We ran DFT-r2SCAN on Ba2Zn2B6O13 [P-1] and found that its elastic constant (C11) is 138 GPa, its elastic constant (C12) is 61.4 GPa, its elastic constant (C13) is 34.8 GPa, its elastic constant (C22) is 167 GPa, its elastic constant (C23) is 23.5 GPa and its elastic constant (C33) is 101 GPa.
We ran DFT-r2SCAN on monoclinic Hf5MgN6 [C2/m] and found that its elastic constant (C11) is 496 GPa, its elastic constant (C12) is 132 GPa, its elastic constant (C13) is 152 GPa, its elastic constant (C22) is 499 GPa, its elastic constant (C23) is 156 GPa and its elastic constant (C33) is 469 GPa.